HSEsol predicts that a (101̄0)-oriented surface of Mg-Hf-Ni-Al compound MgHf₂Ni₄Al (space group P3̄m1) (slab thickness = 10.7 Å) (remark: doubtful: it includes the strain energy of another functional's geometry) has a surface energy of 2.5 J m-2.

r²SCAN+D3(BJ)-ATM predicts that a (010)-oriented surface of SrCuInSe₃ (strontium copper indium selenide) (space group P2₁/m) (slab thickness = 10.1 Å) has an ionization potential of 5.1 eV.

r²SCAN gives the Fe-Co-Ni compound FeCoNi₄ (space group Pm) a calculated bandgap of 0.0 eV.

LDA predicts that the Ni-Cu compound Ni₇Cu₃ (space group C2/m) (remark: doubtful: it includes the strain energy of another functional's geometry) has a ΔHf of 0.1 eV per atom.